First-principles data

formula & symmetry & system & method & result & measured \\
\hline
L12 Ni3Co & - & +2.4% biaxial strain in the (001) plane & PBEsol & net moment 0.91 μB/atom & unstrained Co0.25Ni0.75 (alloy, Fm-3m): saturation moment per atom = 0.89 μB \\
As2 Bi3 La6 Sb1 & C2/m & at 1.5 GPa & LDA & density of states within about 0.4 eV of the Fermi level 0.233 states/eV per atom & - \\
Au1 La1 Sb2 & P4/nmm & - & r²SCAN & density of states within about 0.2 eV of the Fermi level 0.248 states/eV per atom & - \\
ordered CsNa0.5Li0.5ZnSe2 & C222 & - & r²SCAN & energy of formation -1.20 eV/atom & - \\